Computed values

InGa4P4Sb (Imm2, no. 44)
functional: DFT (PBEsol)
volume: 22.5 A^3/atom